Calculated properties

Calculations on CdI2-type FeBr2 (120° spin-spiral state) with rVV10 yield a mean nearest-neighbour (NN) spacing of 2.639 Å.